HSE06 predicts that AuAgBr4 (P21/c) has a calculated lowest direct bandgap of 1.25 eV.
PBE gives ordered Cs2.5K0.5Au2 (I4/m) a crystallographic density Dx of 4.38 g/cm3, an energy above the convex hull of competing phases of 71 meV atom⁻¹, a cohesive energy Ec of 1.85 eV atom⁻¹ and a Fermi-level density of states of 0.25 per eV per atom.
r²SCAN+rVV10 predicts that InAgSi2As4 (I-4) has a formation enthalpy of -0.12 eV atom⁻¹.
r²SCAN predicts that NiPaSi (I41md) has a formation enthalpy of -0.72 eV atom⁻¹.
PBE predicts that RuSc2 (I4/mmm) has a net spin moment of 0.00 μB/atom.
PBE predicts that Mg3SiTe (R3c) has a net spin moment of 0.00 μB/atom.
r²SCAN+rVV10 gives CaNaAs (Pnma) a shear modulus of elasticity of 15 GPa and a Young's modulus of 37 GPa.
r²SCAN gives MgCs6Si8 (Pa-3) a crystallographic density Dx of 2.79 g/cm3, an energy above the convex hull of competing phases of 14 meV atom⁻¹ and a cohesive energy Ec of 3.02 eV atom⁻¹.
PBE predicts that NbMoBC (Cmcm) has a shear modulus of elasticity of 196 GPa and a Young's modulus of 483 GPa.
r²SCAN+rVV10 gives double perovskite FeCoLa2O6 (R-3) a largest local moment of 3.75 μ_B, a net magnetization of 0.51 T and a FM stabilisation energy against the most favourable competing order of 5 meV per magnetic atom.
r²SCAN+rVV10 gives La2CdTe4 (Fd-3m) a shear modulus of elasticity of 11 GPa and a Young's modulus of 31 GPa.
PBE gives NiYO3 (Pnma) a formation enthalpy of -2.19 eV atom⁻¹.
r²SCAN predicts that HfHgCs2O4 (P4/mmm) has a net spin moment of 0.00 μB/atom.
r²SCAN+rVV10 gives InTl3Cl6 (P21/c) a crystallographic density Dx of 5.33 g/cm3, an energy above the convex hull of competing phases of 27 meV atom⁻¹ and a cohesive energy Ec of 3.09 eV atom⁻¹.
r²SCAN0 gives MgBa2F6 (I4/mmm) a net spin moment of 0.00 μB/atom.
r²SCAN gives Cs2LaReO6 (Fm-3m) a formation enthalpy of -2.37 eV atom⁻¹.
r²SCAN gives MgPb2TeO6 (Fm-3m) a crystallographic density Dx of 8.64 g/cm3, an energy above the convex hull of competing phases of 6 meV atom⁻¹ and a cohesive energy Ec of 4.28 eV atom⁻¹.
r²SCAN+rVV10 gives Ca2MgBr6 (P-31m) a formation enthalpy of -2.09 eV atom⁻¹.
Experimentally, Al2CaO4 (P21/c) has a density of 2.98 g/cm³. HSE06 predicts that calcium ferrite-type Al2CaO4 has a calculated lowest direct bandgap of 6.75 eV, a crystallographic density Dx of 4.00 g/cm3 and an energy above the convex hull of competing phases of 45 meV atom⁻¹.
r²SCAN+U gives CaV2SiO6 (Cc) a net spin moment of 0.40 μB/atom.
r²SCAN+rVV10 predicts that AlCuTe2 (P-4m2) has an atomic volume of 27.0 A^3/atom.
r²SCAN gives AuCu3Lu4O12 (Pm) a crystallographic density Dx of 8.93 g/cm3, an energy above the convex hull of competing phases of 35 meV atom⁻¹ and a cohesive energy Ec of 5.52 eV atom⁻¹.
PBE gives Zr3Ni3Bi4 (I-43d) (no spin) a crystallographic density Dx of 10.38 g/cm3 and a cohesive energy Ec of 4.64 eV atom⁻¹.
HSE06 gives MgNa6F8 (Fm-3m) a calculated bandgap of 8.74 eV.